HISS predicts that C16H4Cl4N4 in P-1, no. 2 (under an applied pressure of 1.5 GPa) has a computed electronic band gap of 2.40 eV.
GLLB-SC gives LiIn5S4Se4 in P-42m, no. 111 (+2% strain along the [110] axis, no transverse cell relaxation) a computed electronic band gap of 2.31 eV.
SCAN predicts that RuIr in P-3m1, no. 164 ((0001) plane strained biaxially by -3%) has a computed electronic band gap of 0.00 eV.
HSE06 gives RhSn2 in I4/mcm, no. 140 ((001) plane strained biaxially by +2%) a computed electronic band gap of 0.00 eV. Measurements on unstrained RhSn2 (C16, I4/mcm) find a band gap of 0 eV (a metal, no gap).
HSEsol predicts that Ni2CuSn in Fm-3m, no. 225 (-3% (111) biaxial strain, out-of-plane dimension fixed) has a computed electronic band gap of 0.00 eV.
rev-vdW-DF2 predicts that Mn2CrTe6 in C2/m, no. 12 has a computed electronic band gap of 0.00 eV.
HSE06+D3 predicts that CuAs2O6 in P-1, no. 2 (ε_[010] = -1.6%, uniaxial) has a computed electronic band gap of 3.93 eV.
DD-r²SCANH gives ferroelectric LiNbO3 in R3c (+2.25% shear strain between [0001] and [11-20]) a computed electronic band gap of 5.59 eV. In experiments on unstrained LiNbO3 (R3c), the band gap is 4.0 eV (approximate).
WC predicts that rhombohedral elemental bismuth (ε_[11-20] = -1.5%, uniaxial) has a computed electronic band gap of 0.00 eV. When unstrained Bi (R-3m) is measured, the smallest direct gap is 0.01 eV (0 K, L-point gap of a semimetal, indirect band overlap).
GLLB-SC gives ZrTiSnS6 in R3 (+2% biaxial strain in the (0001) plane) a computed electronic band gap of 1.08 eV.
SOGGA gives FeAu9Cu2 in P4/mmm, no. 123 a computed electronic band gap of 0.00 eV.
r²SCAN gives Mn6Fe3Co2Ni in Cm, no. 8 ((001) plane strained biaxially by +1%) a computed electronic band gap of 0.00 eV.